compound  space group  functional  result
GdLaH₂I₄  P6̄m2  r²SCAN+rVV10  V/N 28 Å3/atom
Cu3MoO5(SO4)  Pnma  HSE06 hybrid DFT  computed bandgap 3.6 eV
AuRh₂CoLa₆  R3  r2SCAN meta-GGA  L* value 77; CIELAB a* 0.00; yellowness (b*) 1; C* (CIELAB color) 1
CrNiBiO₅  P1̄  r²SCAN+U  C44 39.9 GPa; C55 51.2 GPa; C66 38.0 GPa; C14 4.1 GPa; C15 -1.2 GPa; C16 9.7 GPa
FeB₄O₇  P2₁/m  r²SCAN+U  bulk elastic modulus 229 GPa
Cr4GaC2S  P-6m2  r2SCAN meta-GGA  D(E_F) 0.24 per eV per atom
Cu₂Co  Cmcm  r2SCAN meta-GGA  V/N 11 Å3/atom
ZnRuNiHf  Pmmm  r2SCAN meta-GGA  bulk elastic modulus 186 GPa
ScNi3Ge2  P63/mmc  r2SCAN meta-GGA  interband imaginary permittivity ε″ at 0.5 eV 82; interband imaginary permittivity ε″ at 0.75 eV 43; interband imaginary permittivity ε″ at 1 eV 35; interband imaginary permittivity ε″ at 1.25 eV 23; interband imaginary permittivity ε″ at 1.5 eV 17; interband imaginary permittivity ε″ at 2 eV 13
NpTl₃K₂S₆  C2/m  r²SCAN+rVV10  formation energy per atom -0.9 eV/atom
AgY₂Te  Cmcm  r²SCAN+rVV10  closest Ag–Ag contact distance 2.92 angstrom; distance between the nearest yttrium and silver atoms 3.06 angstrom; distance between the nearest yttrium and tellurium atoms 3.06 angstrom
HoNiSn  Pnma  r2SCAN meta-GGA  D(E_F) 0.52 per eV per atom